Calculations on Rb on the Th site in Mo4ThRb4O16 (C2/c, No. 15) (optimal growth conditions for forming the defect) with r2SCAN with HSE06 band edges yield a formation energy with Fermi level in mid gap of 3.34 eV. Calculations on S at the P position in CoP3 skutterudite (optimal growth conditions for forming the defect) with r2SCAN with HSE06 band edges (remark: further charges may be stable) yield a formation energy with Fermi level at valence band top (charge +1) of 1.00 eV and a formation energy with Fermi level at valence band top (charge -1) of 1.05 eV. With r2SCAN with HSE06 band edges, we obtain for Fe at the La position in La2Si2O7 (P1, No. 1) (1a site at (0.06, 0.53, 0.48)) (remark: further charges may be stable) a unpaired electrons (charge +1) of 4, a unpaired electrons (charge 0) of 5, a unpaired electrons (charge -1) of 4 and a unpaired electrons (charge -2) of 3. With r2SCAN+rVV10, we obtain for MnBaSbF (1 0 2) (P4/nmm, No. 129) (top layer MnF, then Sb) a filled surface states above valence top of 0.17 eV and a tensile surface stress averaged over directions of 0.3 N/m. Calculations on OsNi3Pm2Ge4 (P-4m2, No. 115) with r2SCAN yield a states at Fermi level with spin-orbit coupling of 0.36 per eV per atom. Calculations on IrCuF6 (1 1 1) (P-1, No. 2) (top layer half a layer of F, then 2 F and CuIr) with r2SCAN yield an empty surface states below conduction bottom of 0.16 eV and a tensile surface stress averaged over directions of 0.9 N/m. Calculations on As at the Se position in 2H-MoSe2 (P6_3/mmc, No. 194) (optimal growth conditions for forming the defect) with r2SCAN+rVV10 with HSE06 band edges yield a formation energy with Fermi level at valence band top (charge 0) of 0.97 eV and a formation energy with Fermi level at valence band top (charge -1) of 1.05 eV. Calculations on a S self-interstitial in SnGeS3 (P2_1/c, No. 14) with HSE06 yield a transition level above valence band (+2/0) of 0.32 eV, a transition level below conduction band (+2/0) of 1.84 eV, a transition level above valence band (0/-2) of 0.95 eV and a transition level below conduction band (0/-2) of 1.21 eV. Calculations on an O self-interstitial in AgCsO (I4/mmm, No. 139) with r2SCAN+rVV10 with HSE06 band edges (remark: further charges may be stable) yield a unpaired electrons (charge 0) of 0.00, a unpaired electrons (charge -1) of 1 and a unpaired electrons (charge -2) of 0.00. With r2SCAN, we obtain for a random substitutional alloy of Hf0.5Sc0.5Ge2 (Cmcm, No. 63) a volume of 18 Å³/atom. Calculations on Zn3Ta2O8 (C2/c) with r2SCAN yield an energy of formation of -2.4 eV/atom. Calculations on Ag vacancy in delafossite AgScO2 (R-3m) (in equilibrium with the phases into which the crystal would decompose) with r2SCAN with HSE06 band edges yield a formation energy with Fermi level at valence band top (charge 0) of 2.40 eV and a formation energy with Fermi level at valence band top (charge -1) of 2.47 eV. With HSE06, we obtain for a defect pair of a missing P atom and Cd at the Ga position in zinc-blende GaP (F-43m, No. 216) (remark: v_P can rearrange into a lower defect) a binding energy (positive if they attract) (Fermi level at the valence band's top) of 1.57 eV, a binding energy (positive if they attract) (Fermi level at mid-gap) of 1.32 eV and a binding energy (positive if they attract) (between neutral defects) of 2.62 eV. With r2SCAN+rVV10, we obtain for C18H10Cl8CuF4N2S2 (1 0 -1) (P-1, No. 2) (top layer H, then Cl) a surface energy of 0.1 J/m2. Calculations on O at the P position in BeK4P2 (R-3m, No. 166) with r2SCAN+rVV10 with HSE06 band edges yield a transition level above valence band (+1/0) of 1.52 eV and a transition level below conduction band (+1/0) of 0.36 eV. Calculations on a missing Cu atom in ZnCu2SiSe2S2 (C2, No. 5) with r2SCAN with HSE06 band edges yield a transition level above valence band (0/-1) of 0.11 eV and a transition level below conduction band (0/-1) of 1.95 eV.